DFT results

Within PBEsol ΔSCF on r2SCAN+rVV10 geometries, a surface Ga atom (bonded to 3 O, and to O of the adsorbate; 1.2 Å below the adsorbate-free surface's top heavy atom) beside intact adsorbed Si(OEt)4 on InGaZnO4 (amorphous, 6.9 surface OH per nm²) (surface concentration Γ = 0.86 nm⁻²) (remark: its lab check passed, but had no case like this; one small patch, and a learned potential made the glass; the surface is metastable, as it has a lower form; partly dissociated, with a bond stretched by over 18%; its calibration, in a metal, may not carry over; a bond of the surface opens) is found to have a Ga 2p3/2 binding energy (referenced to the vacuum level of the adsorbate-free surface, calibrated to one measured line) of 1122.00 eV.